1. Tb2Fe3Al(10-12) surface (P63/mmc, no. 194): r2SCAN E_surf 1.5 J/m^2
2. TaNi2TeSe(0 0 1) surface (Pnma, no. 62), spin-restricted: r2SCAN+rVV10 E_surf 0.2 J/m^2
3. (NS2)(AsF6) (C2/m), (11-1) surface: r2SCAN+rVV10 E_surf 0.1 J/m^2
4. Lu7BiMo4O24(0 0 1) surface (P2, no. 3): r2SCAN+U E_surf 1.0 J/m^2
5. Ga4GeSe4 (I-4), (210) surface: r2SCAN+rVV10 E_surf 0.7 J/m^2
6. K3Ga3Sn12Ge8(1 1 1) surface (Pm-3n, no. 223): r2SCAN E_surf 0.6 J/m^2
7. pyrite-type SnN2(1 0 0) surface: r2SCAN E_surf 1.6 J/m^2
8. CsZnInAs2(2 0 1) surface (C2/m, no. 12): r2SCAN+rVV10 E_surf 0.5 J/m^2
9. KNaPtTe(0 2 1) surface (Pmmn, no. 59): r2SCAN E_surf 0.4 J/m^2
10. Rh8Zn3Si5 (R3), (0001) surface: r2SCAN E_surf 1.8 J/m^2
11. SrFe4O7 (P-31c), (10-10) surface: r2SCAN E_surf 0.9 J/m^2
12. Sc3ZrAu4 (Im-3m), (211) surface: r2SCAN E_surf 1.4 J/m^2